crystal	space group	system	theory	remark	result
indium gallium nitride (InGa<sub>2</sub>N<sub>3</sub>)	P3m1	neutral In vacancy (site 1 of 2), cell size N<sub>atoms</sub> = 36	WC	doubtful	total spin magnetic moment of the cell 0.081 μB; maximum spin magnetic moment on a single atom 0.033 μB
CdZn4Se5	Cm	P substituting for Se (site 5 of 5), 1 in 15	HSE06	doubtful	total spin magnetic moment of the cell 0.000 μB; maximum spin magnetic moment on a single atom 0.000 μB
GaS (gallium(II) sulfide)	-	neutral S-on-Ga antisite in a sheet, cell size N<sub>atoms</sub> = 36	PBE	-	total spin magnetic moment of the cell 1 μB; maximum spin magnetic moment on a single atom 0.272 μB
NaCl-type rubidium bromide	-	neutral Rb vacancy, cell size N<sub>atoms</sub> = 32	r²SCANh	doubtful	total spin magnetic moment of the cell 1 μB
GeBiSb<sub>3</sub>Te<sub>7</sub>	P3m1	neutral interstitial Sb, cell size N<sub>atoms</sub> = 36	LDA	doubtful	total spin magnetic moment of the cell 0.001 μB; maximum spin magnetic moment on a single atom 0.000 μB
BTaO4	I41/amd	Si substituting for B, 1 in 6	PBE	doubtful	total spin magnetic moment of the cell 0.074 μB; maximum spin magnetic moment on a single atom 0.045 μB
HfGeO4	Cmmm	N substituting for O (next to 1 Ge and 2 Hf), 6.25% N	AM05	-	total spin magnetic moment of the cell 0.999 μB; maximum spin magnetic moment on a single atom 0.474 μB
bismuth aluminum oxide (Bi<sub>3</sub>AlO<sub>6</sub>)	R3	Ge replacing Bi (site 3 of 3), 1 in every 9 substituted	revPBE	-	total spin magnetic moment of the cell 1 μB; maximum spin magnetic moment on a single atom 0.349 μB
AlPO<sub>4</sub> (aluminum phosphate)	I-4	neutral P vacancy, 48-atom simulation cell, -1.5% equibiaxial strain parallel to (001)	LDA	-	total spin magnetic moment of the cell 5 μB; maximum spin magnetic moment on a single atom 1.209 μB
La<sub>2</sub>O<sub>3</sub> (lanthanum oxide)	P6/mmm	neutral O vacancy, 30-atom simulation cell, +2% equibiaxial strain parallel to (0001)	PBE+D3(BJ)	doubtful: the moment doesn't fit the electron count, so bands are partly filled on this k-mesh	total spin magnetic moment of the cell 0.943 μB; maximum spin magnetic moment on a single atom 0.221 μB
LiNbO3-type magnesium metasilicate	-	F replacing O, 1 in every 24 substituted	mBJ	-	total spin magnetic moment of the cell 1 μB; maximum spin magnetic moment on a single atom 0.382 μB
K4ZnP2	R-3m	neutral Zn vacancy, 28-atom cell	PBEsol+D3	-	total spin magnetic moment of the cell 2 μB; maximum spin magnetic moment on a single atom 0.775 μB
Mg<sub>3</sub>F<sub>2</sub>Br<sub>4</sub>	I4/mmm	Se replacing Br, 1 in every 16 substituted	r²SCAN	-	total spin magnetic moment of the cell 1 μB; maximum spin magnetic moment on a single atom 0.503 μB
Mg<sub>4</sub>TeSe<sub>3</sub>	P-43m	Bi replacing Se, 1 in every 12 substituted	SCAN	-	total spin magnetic moment of the cell 1 μB; maximum spin magnetic moment on a single atom 0.287 μB
indium gallium sulfide (InGaS<sub>2</sub>)	Pmn2<sub>1</sub>	neutral In vacancy, cell size N<sub>atoms</sub> = 32	PBEsol	doubtful: the moment doesn't fit the electron count, so bands are partly filled on this k-mesh	total spin magnetic moment of the cell 0.629 μB; maximum spin magnetic moment on a single atom 0.147 μB
Mg2CoO4	Fd-3m	Pd substituting for Co, 1 in 4	LDA+U	doubtful	total spin magnetic moment of the cell 7 μB; maximum spin magnetic moment on a single atom 3.122 μB